DFT (PBE) predicts that a N substitutional on S (N_S) (next to 4 Hg) in rhombohedral HgZnSTe (R3m, rhombohedral) (1 of 8 replaced) has a lattice parameter a of 4.216 angstrom, a c of 42.52 angstrom, a doped-site bond distance d_avg, averaged over the 4 nearest neighbours of 2.229 angstrom and a relative change in mean atomic volume of -3.302 %.

r2SCAN meta-GGA gives monoclinic In4P2AsSb (Pm, monoclinic) a lattice parameter a of 7.498 angstrom, a b-axis length of 4.323 angstrom, a c of 7.513 angstrom, a crystal density of 5.191 g cm⁻³, an average distance from each atom to its closest neighbor of 2.605 angstrom and an angle β between the conventional lattice vectors a and c of 109.4 degrees.

r2SCAN meta-GGA gives a Sb substitutional on Nb (Sb_Nb) in cubic niobium monoxide (Pm-3m, cubic) (1 of 12 replaced) a lattice parameter a of 4.250 angstrom, a doped-site bond distance d_avg, averaged over the 4 nearest neighbours of 2.262 angstrom and a relative change in mean atomic volume of 2.357 %.

r2SCAN meta-GGA gives CdHgS2 (P-4m2) a lattice parameter a of 4.186 angstrom and a c of 5.891 angstrom.